{"formula": "ZnInGaO4", "sg": "R3m", "case": "Hf incorporated on the Ga sublattice, ordered cell, defect charge +1", "xc": "HSE06 hybrid DFT", "remark": "its small supercell probably lowers the symmetry", "on-site force constant of Hf along the softest direction [eV/Å²]": 25.8, "on-site force constant of Hf along the intermediate principal axis [eV/Å²]": 35.0, "on-site spring constant k_max of hafnium in the direction of greatest stiffness [eV/Å²]": 35.0}